a Si dangling bond (backed by two O and one Si) with P in place of the Si near the interface of SiO2 on Si(110) (1.4 Å into the amorphous SiO2 from interface 1) was studied in HISS (remark: one site in one model; not checked against measurements), where its passivation reaction energy (negative if exothermic) exchanging atoms with black P and Si (Fermi level at mid-gap of Si) equals 0.64 eV.
An O atom (bonded to S, and to Ir of the surface; one of 2 alike) of intact adsorbed SO2 on (2×2)-O_fcc/Ir(111) at θ_O = 0.25 (coverage 0.98 per nm²) was studied in RPBE ΔSCF on r²SCAN+rVV10 geometries (remark: a bond of the surface opens), where its E<sub>B</sub>(O 1s) (E<sub>F</sub> = 0, calibrated to one experimental line) equals 530.47 eV.
The reaction GeH2(g) → GeH2* (addition to dangling bonds; the Ge atom bridges the two sites) at two neighbouring atoms of a step's edge (bare Si and bare Si) on otherwise H-terminated Si(001)-(2×1) with nonrebonded SB steps (4.73 nm² cell) was studied in RPBE//r²SCAN+rVV10 (remark: not checked against measurements; a structure isn't fully relaxed; one of the step's bonds has already formed), where its E<sub>ads</sub> before reaction (negative = bound) equals -1.36 eV.
Within r2SCAN, interstitial O in InGaZnO4 (space group P2/m) (Ga and Zn ordered in rows, charge +1, C1 but nearly Cs symmetry) is found to have an O-O bond distance at the defect site of 1.343 Å and a net μ<sub>spin</sub> of 1 μB.